Sr2RhO4 (space group I4/mmm), (101) surface, ending in O over Sr and, on the other side, ending in Sr over O; DFT (r2SCAN); γ_avg: 1.33 J m⁻²; average of the principal surface stresses (mean of both faces, tension positive): 0.8 N/m